r2SCAN gives Zr$_2$O(AsO$_4$)$_2$ in #12 a K of 59.8 GPa.

r2SCAN predicts that ScMoSi in #62 has a ρλ along the worst axis of 33.2 ×10⁻¹⁶ Ω m².

r²SCAN+rVV10 predicts that rock-salt EuTe has an incompressibility of 38 GPa. As measured, it has a bulk modulus of 40 GPa.

r2SCAN gives PtInGa in #62 a ρλ along the worst axis of 10.4 ×10⁻¹⁶ Ω m².